First-principles data

## the gas-phase ligand exchange SiBr2(CH3)2 + Al(CH3)3 → SiBr(CH3)3 + Al(CH3)2Br
ωB97X-D3(BJ) results
Si-Br distance (reacting bond in the first reactant): 2.22 Å
Si-Br Mayer bond order (reacting bond in the first reactant): 1.14
Hirshfeld charge on the Si in the first reactant: 0.34 e
Al-C distance (reacting bond in the second reactant): 1.96 Å
Al-C Mayer bond order (reacting bond in the second reactant): 1.05
Hirshfeld charge on the Al in the second reactant: 0.59 e